gas-phase dissociation YCl3(NCMe) → YCl3 + MeCN, NCMe: acetonitrile / r²SCAN-D4//ωB97X-D3(BJ) (remark: not checked against measurements) / dissociation energy at 0 K: 1.35 eV
gas-phase MoO2ClI fragmenting into MoOClI and atomic oxygen / r²SCAN-D4//ωB97X-D3(BJ) (remark: not checked against measurements) / dissociation energy at 0 K: 6.36 eV
gas-phase dissociation GaCl(OEt) → Ga(OEt) + Cl / CCSD(T)//ωB97X-D3(BJ) (remark: not checked against measurements) / dissociation energy at 0 K: 2.09 eV
the gas-phase dissociation SiCl2(OH2) → SiCl(OH2) + Cl / PBE0-D3(BJ)//ωB97X-D3(BJ) (remark: not checked against measurements) / dissociation energy at 0 K: 4.40 eV
the gas-phase dissociation TaCl5(PH3) → TaCl4(PH3) + Cl / PBE0-D3(BJ)//ωB97X-D3(BJ) (remark: not checked against measurements) / dissociation energy at 0 K: 3.65 eV
reaction Al(OH)2(g) → Al(OH)(g) + OH(g) / r²SCAN-D4//ωB97X-D3(BJ) (remark: not checked against measurements) / dissociation energy at 0 K: 3.57 eV
the gas-phase dissociation HfCp2Cl → HfCp2 + Cl / PBE0-D3(BJ)//ωB97X-D3(BJ) (remark: not checked against measurements; a ground state's spin is unsure) / dissociation energy at 0 K: 5.37 eV
gas-phase TaOF2 fragmenting into TaF2 and atomic oxygen / B2GP-PLYP-D3(BJ)//ωB97X-D3(BJ) (remark: not checked against measurements; a ground state's spin is unsure) / dissociation energy at 0 K: 8.15 eV
gas-phase CH2I fragmenting into CHI and atomic hydrogen / PBE0-D3(BJ)//ωB97X-D3(BJ) (remark: not checked against measurements; a ground state's spin is unsure) / dissociation energy at 0 K: 4.55 eV
gas-phase dissociation Ge(OH)(OiPr) → Ge(OiPr) + OH / B2GP-PLYP-D3(BJ)//ωB97X-D3(BJ) (remark: not checked against measurements) / dissociation energy at 0 K: 4.50 eV
the gas-phase dissociation GaH2(OSiMe3) → GaH(OSiMe3) + H / PBE0-D3(BJ)//ωB97X-D3(BJ) (remark: not checked against measurements) / dissociation energy at 0 K: 3.18 eV
gas-phase RuH(PF3)2 fragmenting into Ru(PF3)2 and atomic hydrogen / B2GP-PLYP-D3(BJ)//ωB97X-D3(BJ) (remark: not checked against measurements; a ground state's spin is unsure) / dissociation energy at 0 K: 2.82 eV